| compound | system | theory | remark | result |
|---|---|---|---|---|
| TiN(100) (clean surface) | RuO4 adsorbed on a full inhibitor layer of octylphosphonic acid (bound by OctPO3H2 → PC8H18O3* + ½ H2; 5.0 per nm²), less one molecule per cell,, cell footprint 1.78 nm², gas pressure set to 10 Pa | transition-state theory on optB88-vdW//r2SCAN+rVV10 | not checked against measurements; its electronic state is in doubt; with estimated vibrations | log₁₀ of the equilibrium fractional surface coverage of the undissociated molecule at 250 °C, reactions excluded 0.0 |
| bare Ru(0001) | HfCl4 adsorbed on a full inhibitor layer of (dimethylamino)dimethyl(octyl)silane (bound by SiMe2(nOct)(NMe2) → SiC12H28N* + ½ H2; 1.9 per nm²), less one molecule per cell,, 1.57 nm² cell | r2SCAN+rVV10 | not checked against measurements; it binds more strongly between the inhibitors; the reference layer relaxed to a lower form | molecular ΔE_ads (negative for binding) -0.50 eV |
| W(110), with half a layer of O in threefold hollows (2×1) | reaction Hf(NMe2)4 → C8H23HfN4* + H* (by C-H scission, on the surface's metal atoms; Hf(NMe2)4 = tetrakis(dimethylamido)hafnium) at a full inhibitor layer of aniline (bound by aniline → C6H6N* + ½ H2; 3.5 per nm²), less one molecule per cell,, 1.70 nm² cell | optB88-vdW//r2SCAN+rVV10 | not checked against measurements | ETS relative to the separated reactants -0.85 eV; reaction barrier from the adsorbed state 0.46 eV; transition-state energy difference between the inhibited and uninhibited surfaces (inhibited − uninhibited, each at its best site) 1.32 eV |
| amorphous SiO₂ with 4.1 OH/nm² | H2 adsorbed on a full inhibitor layer of butyl(dimethylamino)dimethylsilane (bound by SiMe2(nBu)(NMe2) + H* → SiC6H15* + C2H7N; 2.1 per nm²), 1.45 nm² supercell | r2SCAN+rVV10 | one patch of a glass that a learned potential made; the slab has a lower form | shift in the slab cell's dipole moment caused by adsorption (positive end towards vacuum counted as positive) 0.00 e Å; zero-point energy (ZPE) contribution to the adsorption energy 0.10 eV; harmonic ΔS of adsorption at 250 °C and 1 bar -97 J/(mol K) |
| amorphous HfO₂ with 6.7 OH/nm² | reaction O-H* + Hf(OiPr)4 → O-Hf(OiPr)3* + iPrOH (Hf(OiPr)4 = tetraisopropoxohafnium) at a full inhibitor layer of bis(dimethylamino)dimethylsilane (bound by SiMe2(NMe2)2 + H* → SiC4H12N* + C2H7N; 1.7 per nm²), cell footprint 1.19 nm², gas pressure set to 10 Pa | transition-state theory on rev-vdW-DF2//r2SCAN+rVV10 | not checked against measurements; a surface atom is drawn up, over an unknown barrier; crowded by its periodic images; from a constrained structure, not a true saddle; one patch of a glass that a learned potential made; the top may be a constrained point on the way into the layer; with estimated vibrations | log10(r_net / s⁻¹) per site at 150 °C, competing reactions neglected -10.8; log10(r_net / s⁻¹) per site at 250 °C, competing reactions neglected -9.6; log10(r_net / s⁻¹) per site at 350 °C, competing reactions neglected -8.8 |
| amorphous Si3N4 with 4.3 NH2 and 4.3 NH per nm², carrying the product of N-H* + Ru(dmpd)2 → N-Ru(dmpd)* + Hdmpd | reaction Ru(dmpd)* + H2 → RuH(dmpd)* + H* (with that H on an atom that held the fragment), 1.16 nm² cell | r2SCAN+rVV10 | not checked against measurements; its edge-sharing tetrahedra may be unusually reactive; one patch of a glass that a learned potential made; the precursor's own reaction is doubtful; the slab has a lower form | reaction barrier from the adsorbed state 0.53 eV; ETS relative to the separated reactants 0.35 eV; energy change of reaction from isolated reactants to adsorbed products -0.34 eV |
| bare Pt(111) | reaction Ru(dmpd)2 → Ru(dmpd)* + dmpd* (Ru(dmpd)2 = bis(2,4-dimethylpentadienyl)ruthenium), 1.07 nm² cell | RPBE//r2SCAN+rVV10 | r2SCAN+rVV10 missed its lab check on barriers; a higher saddle may lie on the way; an unconfirmed saddle; its electronic state is in doubt; the adsorbed molecule has a nearly broken bond | reaction barrier from the adsorbed state 0.92 eV |
| amorphous RuO₂ film on Ru(0001) bearing 3.8 OH/nm² (model of the native oxide on Ru) | (cyclopentadienyl)trimethoxohafnium adsorbed, 1.57 nm² supercell | r2SCAN+rVV10 | includes a change of the surface's moments; includes a rearrangement of the surface; one patch of a glass that a learned potential made | d_min(Hf_molecule–O_surface) 2.17 Å; d_min(O_molecule–Ru_surface) 1.98 Å; percentage elongation of the most stretched Hf-O bond of the adsorbate 13 %; adsorbate net charge from Bader analysis 0.42 e |
| clean Mo(110) | reaction Si(NCO)4 → Si(NCO)3* + NCO* at a full inhibitor layer of aniline (bound by aniline → C6H6N* + ½ H2; 2.6 per nm²), 1.54 nm² supercell | r2SCAN+rVV10 | not checked against measurements | energy change of reaction from isolated reactants to adsorbed products 0.35 eV |
| native cobalt oxide, modelled as wurtzite CoO(0001) with 5.7 bridging OH/nm² | reaction O-H* + Hf(NMe2)4 → O-Hf(NMe2)3* + HNMe2 (Hf(NMe2)4 = tetrakis(dimethylamido)hafnium) at a full inhibitor layer of ethanol (bound by EtOH + OH* → C2H5O* + H2O; 5.7 per nm²), less one molecule per cell,, cell footprint 1.40 nm², gas pressure set to 10 Pa | transition-state theory on r2SCAN+rVV10 | not checked against measurements; with estimated vibrations | log10(r_net / s⁻¹) per site at 150 °C, competing reactions neglected -16.1; log10(r_net / s⁻¹) per site at 250 °C, competing reactions neglected -14.0; log10(r_net / s⁻¹) per site at 350 °C, competing reactions neglected -12.6 |
| Si(100)-(2×1), with one H on each dimer atom, carrying the product of Si-H* + Ru(C6H6)(chd) → Si-Ru(C6H6)(chd·H)* | reaction Ru(C6H6)(chd·H)* + H2 → Ru(chd·H)(H2)* + C6H6 (with the co-reactant's H-H bond parted), 1.18 nm² cell, gas at 10 Pa | transition-state theory on r2SCAN+rVV10 | not checked against measurements; a higher saddle may lie on the way; a lower path may exist; with estimated vibrations | log10(r_net / s⁻¹) per site at 150 °C, competing reactions neglected -6.8; log10(r_net / s⁻¹) per site at 250 °C, competing reactions neglected -4.7; log10(r_net / s⁻¹) per site at 350 °C, competing reactions neglected -3.3; log10(r_net / s⁻¹) per site at 450 °C, competing reactions neglected -2.2 |
| 4H-SiC(0001), with one OH on each top Si atom | reaction Mo(PhEt)2 → Mo(PhEt)* + PhEt (Mo(PhEt)2 = bis(ethylbenzene)molybdenum), 0.98 nm² cell | rev-vdW-DF2//r2SCAN+rVV10 | r2SCAN+rVV10 missed its lab check on barriers; a lower path may exist; an electron probably moves on adsorption; crowded by its periodic images; on the hexagonally stacked one of this polytype's two terraces; the path was followed in a higher electronic state; the saddle covers only part of the step; the saddle may be that of another motion | reaction barrier from the adsorbed state 2.35 eV |